Computed values

a-InGaZnO4 (low density, 4.75 g/cc), O atom (bonded to 2 In and 1 Ga; 3.04 Å from the defect) at an O vacancy (charge 0; the missing O was bonded to 1 In, 1 Ga and 1 Zn; nearest metals Ga at 1.5 Å, In at 1.9 Å, Zn at 2.2 Å, Ga at 3.3 Å and Ga at 3.4 Å) by r2SCAN (remark: not checked against measurements; a learned potential made the glass; with the core hole its sign may differ) → initial-state O 1s binding-energy shift (relative to its element's mean in the defect-free film) -0.34 eV, initial-state O 1s binding-energy shift (relative to the same atom without the defect) -0.03 eV